Calculated properties

When TiNiCu intermetallic [I4mm, #107] is calculated with HSE06, the calculated bandgap energy is 0.0 eV.

When GeSi [Fmmm, #69] (-1.5% biaxial strain parallel to (001), zero out-of-plane strain) is calculated with HSE06, the calculated bandgap energy is 0.4 eV. In the lab, Si0.5Ge0.5 (alloy, amorphous) shows an optical gap of 1.43 eV (film, hydrogenated a-Si,Ge:H, about 50 at.% Ge, magnetron sputtered, Tauc plot).

When IK2NaO [P4/mmm, #123] is calculated with HSE12s, the calculated bandgap energy is 2.6 eV.

When In6NP4As [R3] (+2% biaxial strain in the (0001) plane, other dimensions held) is calculated with HSE06, the calculated bandgap energy is 0.3 eV.

When In2MgO6Si [R-3, #148] is calculated with r2SCAN+rVV10, the calculated bandgap energy is 2.8 eV.

We ran HSEsol on CaNiZn [Imma] (on the lattice of CaNiAu) and found that its calculated bandgap energy is 0.0 eV.

When HgSeTe3Zn3 [Pmm2, #25] (under +3.38% shear between [100] and [010]) is calculated with HSE06, the calculated bandgap energy is 1.2 eV.

We ran rVV10 on Ta2MoSe4Te2 [P3m1] (-3.6% uniaxial strain along [11-20], other dimensions held) and found that its calculated bandgap energy is 0.0 eV.